Calculated properties

LDA (VWN)+SOC predicts that TiRh2Zn (space group P4/mmm, No. 123) has an electronic DOS in a window of about ±0.2 eV centered on the Fermi energy of 0.310 states/eV per atom and an average Fermi velocity of 2.492 10⁵ m/s.
PET-OMAD-S (machine-learned potential) gives Sc2InGa2N5 (space group C2/m) a bulk elastic modulus of 194 GPa.
CAM-B3LYP gives In3AlAs2Sb2 (space group Cmm2) (+1% uniaxial strain along [010]) a theoretical minimum direct energy gap of 2.724 eV.
DFT-r2SCAN predicts that HfZr3O8 (space group P2/m, No. 10) has a min. optical phonon freq. at Γ (imag. as negative) of 88.67 1/cm, a κl,avg (300 K) of 13.65 W/m·K and a mean κ_lat of the monoisotopic crystal at room temperature of 13.79 W/m·K.